Calculated properties

[r2SCAN+D3(BJ)] pyrite-type PtSb2 [Pa-3], neutral Sb interstitial, 48-atom cell, Sb-rich (remark: doubtful: it includes the strain energy of another functional's geometry): defect formation energy = 4.22 eV
[revPBE+D3] Al3GaC2O2 [Pm] (remark: doubtful: it includes the strain energy of another functional's geometry): ΔH_mix relative to Ga₂CO (R3m) and Al₂CO (R3m) = -2.864 meV per atom